With r²SCAN+D4, we obtain for GeTe [Pm-3m] a net magnetization of 0.00 μ_B/atom.
With r²SCAN+rVV10, we obtain for AgBiCu2I6 [C2] a volumetric mass density of 6.00 g/cm3, an energy above the convex hull of competing phases of 36 meV per atom and a cohesive energy of 2.57 eV atom⁻¹.
Calculations on vacancy-ordered double perovskite Cs2PdBr6 with HSEsol yield a theoretical bandgap of 1.68 eV. In experiments on Cs2PdBr6 (Fm-3m), the band gap is 1.6 eV.
Calculations on Ba2NiSbO6 [R-3m] with r2SCAN yield a maximum local moment m_max of 1.67 μB, a magnetization of 0.00 T and a FM stabilisation energy against the most favourable competing order of -15 meV per magnetic atom.
Calculations on HfCo3Be2 [P6/mmm] with PBE yield a net magnetization of 0.21 μ_B/atom.
Calculations on LuNiAl [P-62m] with r2SCAN yield a modulus of rigidity of 40.3 GPa and a Young's modulus of 108 GPa.
Calculations on MgNiSb [P4/nmm] with r²SCAN+rVV10 yield a theoretical bandgap of 0.00 eV.
With HSE06, we obtain for Pb2ThF8 [P4/mmm] a net magnetization of 0.00 μ_B/atom.
Calculations on CdHfN2 [P3m1] with r2SCAN yield a volumetric mass density of 9.71 g/cm3, an energy above the convex hull of competing phases of 129 meV per atom and a cohesive energy of 5.22 eV atom⁻¹.
With r2SCAN, we obtain for VMnFe3Al3 [P4/nmm] an E_f of -0.24 eV atom⁻¹.
With r2SCAN, we obtain for ThFeNi4 [F-43m] a cell volume per atom of 14.0 Å³/atom.
With r2SCAN, we obtain for TiSiS [P4/nmm] a volumetric mass density of 4.02 g/cm3, a cohesive energy of 5.17 eV atom⁻¹ and a Fermi-level density of states of 0.22 per eV per atom.
Calculations on AgAl2Te3Br [Cm] with r²SCAN+rVV10 yield a net magnetization of 0.00 μ_B/atom.
Calculations on full-Heusler GdPd2Sb with r2SCAN yield a volumetric mass density of 10.34 g/cm3, an energy above the convex hull of competing phases of 121 meV per atom, a cohesive energy of 4.55 eV atom⁻¹ and a Fermi-level density of states of 0.31 per eV per atom.
Calculations on zinc-blende InSb [F-43m] with r²SCAN+rVV10 yield a volumetric mass density of 5.67 g/cm3, an energy above the convex hull of competing phases of -183 meV per atom and a cohesive energy of 2.92 eV atom⁻¹. Experiment gives InSb (F-43m) a density of 5.7751 g/cm³ (zincblende, 300 K) and a cohesive energy of 523 kJ/mol, or 2.71 eV per atom (298 K, enthalpy of atomization at 25 C).
With r²SCAN+U, we obtain for hematite (Fe2O3) a bulk modulus B0 of 215 GPa. Measurements on it find a bulk modulus of 207 GPa (hematite).